Simulation summary

Within rev-vdW-DF2, a 2D slab of W₄SnS₁₀ (space group Cm) (2-layer) is found to have a calculated energy gap of 0.00 eV.
The (11-20) face of Ba₂PdGe (space group R3m) (film thickness 4.5 Å) was studied in r2SCAN+SOC, where its calculated energy gap equals 0.00 eV.